P5 Y1 (P2$_1$/m, No. 11) / r2SCAN / bulk modulus B 70 GPa